Calculated properties

Q: What does ωB97X-D3(BJ) give for the gas-phase oxidative addition Ru(chd)(CO)2 + HF → RuH(chd)F(CO)2 (chd: 1,3-cyclohexadiene)?
A: The F-H distance (broken bond, in the product) is 2.92 Å, the F-H Mayer bond order (broken bond, in the product) is 0.00, the Ru-F distance (new bond in the product) is 1.96 Å, the Ru-F Mayer bond order (new bond in the product) is 0.59, the Ru-H distance (new bond in the product) is 1.54 Å and the Ru-H Mayer bond order (new bond in the product) is 0.93.